{"formula": "rhombohedral Ca₂PI", "sg": "R3̄m, no. 166", "case": "(112̄0) surface plane, film 17.2 angstroms in thickness", "xc": "AM05", "CBM depth below vacuum [eV]": 1.89}
{"formula": "orthorhombic ordered Ga₀.₅Al₀.₅P", "sg": "Pmn2₁, no. 31", "case": "(100) surface plane, film 5.8 angstroms in thickness", "xc": "LDA", "CBM depth below vacuum [eV]": 4.80}